Computed values

strontium aluminum fluoride (P21/c); r2SCAN with spin–orbit coupling; r2SCAN gap with the coupling 8.43 eV
Cs2Cd2AsP (P4mm); r2SCAN with spin–orbit coupling; r2SCAN gap with the coupling 0.52 eV
Cs4RbCuSb2 (R-3m); r2SCAN with spin–orbit coupling; r2SCAN gap with the coupling 1.19 eV
RbPaAs2O6 (R-3); r2SCAN with spin–orbit coupling; r2SCAN gap with the coupling 2.84 eV
LiBaLaTe3 (Cmcm); r2SCAN with spin–orbit coupling; r2SCAN gap with the coupling 1.29 eV
CaY2Si2S8 (Cc); r2SCAN with spin–orbit coupling; r2SCAN gap with the coupling 3.10 eV
BaTiV2O8 (P-3m1); r2SCAN with spin–orbit coupling; r2SCAN gap with the coupling 2.66 eV
BaGeP2 (I-42d); r2SCAN with spin–orbit coupling; r2SCAN gap with the coupling 0.78 eV